When FrAuS2 (space group Cmcm) is calculated with r2SCAN+rVV10 shifted to the HSE06 gap, the refractive index at long wavelengths is 2.14, the electronic permittivity is 4.60, the refractive index at 589 nm is 2.33, the birefringence at long wavelengths is 0.726, the birefringence at 589 nm is 0.984 and the onset of direct absorption at 1 per μm is 2.72 eV.
When CsNaPtSb2 (space group Cmcm) is calculated with r2SCAN+rVV10 shifted to the HSE06 gap, the refractive index at long wavelengths is 3.45, the electronic permittivity is 11.9, the refractive index at 589 nm is 3.58, the birefringence at long wavelengths is 0.305, the birefringence at 589 nm is 0.455 and the onset of direct absorption at 1 per μm is 1.44 eV.